Computed values

crystal	symmetry	functional	α_L (directional mean, 300 K, PBEsol) [ppm/°C]	DFT-PBEsol average linear TEC in the range 300–1000 K [ppm/°C]	GGA-PBEsol mean Grüneisen coefficient at 300 K	thermal pressure coefficient αK_T at 300 K (PBEsol) [MPa/K]
fergusonite LuTaO₄	C2/c	PBEsol, quasi-harmonic to first order	7.3	8.5	1.35	3.63